Q: What does PBE+U give for Cu2MnTlF7 [C2/c, #15]?
A: The theoretical k-mesh bandgap (can be wider than the actual bandgap, values under 0.1 eV given as 0) is 0.84 eV.

Q: What does PBE+U give for CdFeNb2O7 [Ima2, #46]?
A: The theoretical k-mesh bandgap (can be wider than the actual bandgap, values under 0.1 eV given as 0) is 1.86 eV.

Q: What does PBE+U give for Ta3NbV4O20 [Pm, #6]?
A: The theoretical k-mesh bandgap (can be wider than the actual bandgap, values under 0.1 eV given as 0) is 2.12 eV.

Q: What does r²SCAN give for KCoAlF6 [Imma, #74]?
A: The theoretical k-mesh bandgap (can be wider than the actual bandgap, values under 0.1 eV given as 0) is 1.79 eV.